{"formula": "OSr2Te", "sg": "P4/nmm", "xc": "DFT-HSE06", "computed band gap [eV]": 1.90}
{"formula": "S4SeZn5", "sg": "I-4m2", "xc": "DFT-r2SCAN", "bulk modulus [GPa]": 76}
{"formula": "SbZr2", "sg": "I4/mmm", "case": "(116) slab", "xc": "DFT-r2SCAN", "work function [eV]": 3.64}
{"formula": "KNbNd2O6", "sg": "C2/m", "case": "(001) slab", "xc": "DFT-r2SCAN", "remark": "4f levels left out", "ionization energy [eV]": 4.34}
{"formula": "B2Nb2Os", "sg": "P4/mnc", "xc": "DFT-PBEsol", "bulk modulus [GPa]": 306}
{"formula": "Te5Y2", "sg": "P4/nmm", "xc": "DFT-r2SCAN", "magnetic moment [μB per atom]": 0.00}
{"formula": "Se12Te17", "sg": "P1", "xc": "r²SCAN+rVV10", "bulk modulus [GPa]": 12}
{"formula": "defect chalcopyrite CoGa2S4", "xc": "r²SCAN+rVV10", "shear modulus [GPa]": 32, "Young's modulus [GPa]": 80}
{"formula": "Dy6O12W", "sg": "R-3", "xc": "DFT-HSE06", "remark": "4f levels left out", "computed least direct gap [eV]": 4.49, "computed band gap with spin-orbit coupling [eV]": 4.31}
{"formula": "Na2O4SiZn", "sg": "Pc", "case": "(010) slab", "xc": "DFT-r2SCAN", "ionization energy [eV]": 5.42}
{"formula": "NdO32Zr15", "sg": "P1", "xc": "DFT-PBEsol", "shear modulus [GPa]": 86, "Young's modulus [GPa]": 223}
{"formula": "GdCuSb2", "sg": "P4/nmm", "case": "(112) surface", "xc": "DFT-r2SCAN", "surface energy [J/m²]": 0.80}
{"formula": "Ho2In", "sg": "P63/mmc", "case": "(21-30) slab", "xc": "DFT-r2SCAN", "work function [eV]": 3.45}
{"formula": "Co16Si15Sn", "sg": "Fm-3m", "xc": "DFT-r2SCAN", "volume [Å³ per atom]": 10.8}
{"formula": "AlCoSc", "sg": "Amm2", "xc": "DFT-r2SCAN", "remark": "the magnetic order is undecided", "magnetic moment [μB per atom]": 0.00}
{"formula": "alpha-Ga2O3", "sg": "R-3c", "measured": "band gap 5.1 eV (α, corundum)", "xc": "DFT-HSE06", "computed band gap [eV]": 4.64}
{"formula": "AsBi15Mg32O72", "sg": "P3", "xc": "DFT-r2SCAN", "formation energy [eV per atom]": -2.05}
{"formula": "CuGe4Zr2", "sg": "Cmcm", "xc": "RPBE", "remark": "−1.12 eV on another face", "adsorption energy of OH by RPBE [eV]": -0.10}
{"formula": "Be15MoO16", "sg": "Cm", "xc": "DFT-HSE06", "computed band gap [eV]": 2.77}
{"formula": "Cd2Ir2O7", "sg": "Fd-3m", "xc": "DFT-r2SCAN", "volume [Å³ per atom]": 11.8}
{"formula": "KCuZrS3", "sg": "Cmcm", "xc": "DFT-r2SCAN", "magnetic moment [μB per atom]": 0.00}
{"formula": "Cr8InO48Sc7Te8", "sg": "P-1", "xc": "r²SCAN+U", "bulk modulus [GPa]": 178}
{"formula": "CNbTa", "sg": "P3m1", "xc": "DFT-r2SCAN", "volume [Å³ per atom]": 14.0}
{"formula": "AlGeTe3", "sg": "R-3", "xc": "derived from a search for surface states (r²SCAN)", "share of the crystal's semilocal gap that the face keeps [%]": 100}